DFT-HSE06 run on interstitial O near the interface of amorphous Al2O3 on amorphous InGaZn4O7, 4.4 Å into the amorphous Al2O3 from interface 1, bonded to 3 Al at charge +2, bonded to 4 Al at charge -2 (remark: one site in one model; the glass itself may hold the carrier; the defect moves or rebonds away from this site; its depth differs with its charge; this method missed its lab check; includes rebonding) finished: charge transition level above the a-InGaZn4O7 VBM for +1 → 0, at the fixed geometry of the initial charge state = 2.54 eV, structural relaxation energy after vertical charging, q = +1 to q = 0 = 1.77 eV, mass-weighted atomic displacement on charge capture or emission, ΔQ (+1/0) = 16.5 amu^½ Å